compound; symmetry; case; measured; method; remark; result
BiTeO3I; P21/c; Sn substituting for Bi, 1 in 4; -; rVV10; -; ΔE_sub 0.67 eV
orthorhombic SrSnO2; Pmmn; -; -; PBEsol; doubtful; "ε∞ (isotropic average) 5.806; mean long-wavelength refractive index 2.409"
Sr3ZrFe2O9; P-3m1; Rh substituting for Fe, 1 in 6; -; AM05; -; "average DOS within approximately ±0.4 eV of the Fermi level 0.247 states/eV per atom; spin polarization around the Fermi energy -17.28 %; net spin magnetic moment per cell 18.36 μB; largest on-site spin moment 3.274 μB"
monoclinic Ga2Ge2TeS; P2/m; -; -; PET-OMat-S+D3(BJ) (machine-learned potential); -; "polycrystalline shear modulus in the Voigt-Reuss-Hill approximation 25.16 GPa; Young's modulus (Voigt–Reuss–Hill average) 62.07 GPa; max. Γ phonon freq. (computed cell) 301.6 cm-1; Poisson's ratio (Voigt–Reuss–Hill average) 0.233"
tetragonal K2NiO2; I4/mmm; -; -; HSE06; -; magnetic moment per atom 0.40 μ_B/atom
Cu3SbS4; Pmn21; -; -; optB88-vdW; -; average DOS within approximately ±0.4 eV of the Fermi level 0.281 states/eV per atom
rock-salt NiO; -; -; ordered moment 1.81 μB (single crystal, for Ni, form factor extrapolated to Q = 0, neutron diffraction); PBEsol; not the ground state; "average DOS within approximately ±0.4 eV of the Fermi level 0.904 states/eV per atom; largest on-site spin moment 0.806 μB"
triclinic ZrTaSnTe6; P1; -; -; r²SCAN+rVV10; -; average DOS within approximately ±0.4 eV of the Fermi level 0.405 states/eV per atom
tetragonal TaMnIr2; P4/mmm; niobium-for-tantalum substitution, 1-in-8 replacement; -; r2SCAN; -; "average DOS within approximately ±0.4 eV of the Fermi level 0.693 states/eV per atom; spin polarization around the Fermi energy -24.01 %; net spin magnetic moment per cell 18.44 μB; largest on-site spin moment 2.841 μB"
monoclinic Li4Ba3Bi4; C2/m; -; -; EV93; -; average DOS within approximately ±0.4 eV of the Fermi level 0.170 states/eV per atom
rhombohedral ZrBr2; R-3; -; -; PET-MAD-S 1.6 (machine-learned potential); -; average volume per atom 28.3 Å3/atom
rhombohedral Co4Pd (11-20) surface; R-3m; 8.9 Å slab; -; HSEsol; doubtful: the cells may be in different spin or electronic states, so their differences needn't come from the stated change; magnetic moment per atom 1.66 μ_B/atom